First-principles data

Calculations on polar orthorhombic (Pca21) HfO2 with La on 6.25% of the cation sites and compensating vacancies on 1.56% of the O sites ((001) film at 0% biaxial strain, one quasi-random Hf30La2O63 cell) with r²SCAN+rVV10 yield an effective coordination number of lanthanum of 6.5, an average bond length of La of 2.388 Å, an effective coordination number of hafnium of 6.6, an average bond length of Hf of 2.130 Å, an effective coordination number of oxygen of 3.3 and an average bond length of O of 2.134 Å.